When ZnMn2Cl6 (space group C2/c, No. 15) is calculated with r2SCAN+U+rVV10, the electrons per atom (filled shells, Zn 3d) is 10, the band centre from the valence band top (filled shells, Zn 3d) is -5.36 eV, the electrons per atom (filled shells, Mn 3d) is 5.2, the band centre from the valence band top (filled shells, Mn 3d) is -2.93 eV, the electrons per atom (filled shells, Cl 3p) is 5.6 and the band centre from the valence band top (filled shells, Cl 3p) is -2.31 eV. We ran r2SCAN on Zr8Co2Pd (space group C2/m, No. 12) and found that its electrons per atom (filled shells, Zr 4d) is 3.1, its band centre from the Fermi level (filled shells, Zr 4d) is -1.85 eV, its electrons per atom (filled shells, Co 3d) is 7.9, its band centre from the Fermi level (filled shells, Co 3d) is -2.13 eV, its electrons per atom (filled shells, Pd 4d) is 9.2 and its band centre from the Fermi level (filled shells, Pd 4d) is -4.02 eV. We ran r2SCAN+rVV10 on CsSnSbS3 (space group P21/m) and found that its electrons per atom (filled shells, Cs 5p) is 6.0, its band centre from the valence band top (filled shells, Cs 5p) is -8.21 eV, its electrons per atom (filled shells, Sn 5s) is 1.8, its band centre from the valence band top (filled shells, Sn 5s) is -4.92 eV, its electrons per atom (filled shells, Sn 5p) is 1.7 and its electrons per atom (filled shells, Sb 5s) is 1.8. When Nb6Mo5Cr (space group Immm, No. 71) is calculated with r2SCAN, the electrons per atom (filled shells, Nb 4d) is 4.2, the band centre from the Fermi level (filled shells, Nb 4d) is -2.18 eV, the electrons per atom (filled shells, Mo 4d) is 5.3, the band centre from the Fermi level (filled shells, Mo 4d) is -2.06 eV, the electrons per atom (filled shells, Cr 3d) is 4.9 and the band centre from the Fermi level (filled shells, Cr 3d) is -2.02 eV.